compound, space group, case, functional, longest distance from Pb to its first shell of neighbours [Å], strain normal to the (100) plane [%]
ZnSn2PbS4, Cm, under biaxial strain of +3% in the (100) plane, DFT (r2SCAN), 3.414, -3.127